First-principles data

Q: What does LDA give for BaY2Ag3 (No. 123)?
A: The DOS within ~0.2 eV of EF is 0.751 states/eV per atom.

Task: estimate the r2SCAN+rVV10 result for Ta5Al (No. 65).
Answer: volume per atom 17.5 Å^3/atom

Q: What does optB88-vdW give for MgScZr2N (No. 123)?
A: The volume per atom is 18.3 Å^3/atom.

Q: What does PBEsol give for Pb3Mg2S5 (No. 166)?
A: The theoretical VBM–CBM gap is 0.40 eV.

Task: estimate the BEEF-vdW result for H2Hg2O3 (No. 164) (cell parameters taken from H2Cd2O3).
Answer: DOS within ~0.2 eV of EF 0.278 states/eV per atom

Q: What does r2SCAN give for GeTe2 (No. 92) (remark: doubtful)?
A: The static dielectric constant ε0 is 14.8.

Q: What does r2SCAN give for BaSr3O4 (Pm-3m) (-2% biaxial strain in the (001) plane)?
A: The elastic strain energy is 9.157 meV/atom and the mean in-plane normal stress in the tension-positive convention is -4.215 GPa.

Q: What does vdW-DF2 give for CoIr7 (Fm-3m)?
A: The DOS within ~0.2 eV of EF is 1.188 states/eV per atom, the electron spin polarization in an energy window around EF is 12.58 % and the highest spin moment of any atom is 1.526 μ_B.

Q: What does HSE06 give for antiperovskite Ce3InN (remark: doubtful)?
A: The volume per atom is 25.9 Å^3/atom.

Q: What does PBEsol give for Ge3Sb4 (No. 227)?
A: The DOS within ~0.4 eV of EF is 0.674 states/eV per atom, the elastic constant C11 is 52.45 GPa, the elastic constant C12 is 53.23 GPa and the elastic constant C44 is -2.15 GPa.

Task: estimate the HSE06 result for TiS (No. 194) (uniaxially strained by -2.4% along [1-100]).
Answer: theoretical VBM–CBM gap 0.00 eV

Q: What does WC give for HfV2In4 (I4/mmm) (remark: doubtful: it includes the strain energy of another functional's geometry)?
A: The formation enthalpy is 0.10 eV per atom.